{"compound": "diamond cubic silicon", "space_group": "Fd-3m, #227", "system": "complex of an iron interstitial and an indium substitutional, charge +1, spin 2, about Cs symmetry, nucleus: Si with 3 Si at 2.34 to 2.38 Å, 1 Fe at 2.41 Å and 1 In at 2.65 Å, 2.41 Å from the atom with the most spin, mean of 2 alike", "method": "hybrid DFT (HSE06)", "remark": "the isotropic part lacks core polarization", "isotropic ²⁹Si hyperfine coupling a [MHz]": -3.11, "axial ²⁹Si hyperfine coupling b (A∥ = a + 2b) [MHz]": -3.45}
{"compound": "4H-SiC", "space_group": "P63mc", "system": "Ti on Si's site next to a vacancy of C, 4H polytype, charge +1, spin 1/2, on the hexagonal site of C and the quasi-cubic site of Si, about Cs symmetry, nucleus: Si with 3 C at 1.85 to 1.88 Å, 3.0 Å from the atom with the most spin, mean of 2 alike", "method": "r2SCAN on HSE06 geometries", "remark": "the isotropic part lacks core polarization", "isotropic ²⁹Si hyperfine coupling a [MHz]": -32.3, "axial ²⁹Si hyperfine coupling b (A∥ = a + 2b) [MHz]": -6.76}
{"compound": "beta-Si3N4", "space_group": "P63/m", "system": "B on Si's site next to P on Si's site, charge +1, spin 1/2, about C1 symmetry, nucleus: Si with 4 N at 1.72 to 1.82 Å, 1.82 Å from the atom with the most spin", "method": "hybrid DFT (HSE06)", "remark": "the isotropic part lacks core polarization", "isotropic ²⁹Si hyperfine coupling a [MHz]": 26.7, "axial ²⁹Si hyperfine coupling b (A∥ = a + 2b) [MHz]": 0.29}
{"compound": "α-quartz SiO2", "space_group": "P3221", "system": "Ga on Si's site next to interstitial H, charge +1, spin 1/2, about C1 symmetry, nucleus: Si with 4 O at 1.60 to 1.64 Å, 3.86 Å from the atom with the most spin", "method": "r2SCAN on HSE06 geometries", "remark": "HSE06, which gave the structure, may spread the hole too far; the isotropic part lacks core polarization", "isotropic ²⁹Si hyperfine coupling a [MHz]": 6.53, "axial ²⁹Si hyperfine coupling b (A∥ = a + 2b) [MHz]": -0.42}